Crystal  Symmetry  Case  Functional  Remark  Result
monoclinic hafnium oxide  P21/c  scandium–hydrogen defect pair (Sc_Hf–H_i), charge -1, spin 1/2, about C1 symmetry, nucleus: Hf with 7 O at 2.09 to 2.24 Å and 1 H at 2.35 Å, with the most spin  DFT-HSE06  this charge is never the stable one  spin density integrated over the atom's Voronoi cell 0.191 electrons; atomic s spin population ρs (PAW sphere) 0.001 electrons; p contribution to the site's PAW-sphere spin magnetisation 0.002 electrons; d-orbital spin population in the atom's PAW sphere 0.183 electrons
4H-silicon carbide  -  titanium–oxygen defect pair (Ti_Si–O_i), 4H polytype, charge -1, spin 1/2, on the quasi-cubic site of Si, about Cs symmetry, nucleus: Si with 4 C at 1.84 to 1.91 Å, 2.97 Å from the atom with the most spin, mean of 2 alike  r2SCAN on HSE06 geometries  this charge is never the stable one; sensitive to the k-mesh  spin density integrated over the atom's Voronoi cell 0.057 electrons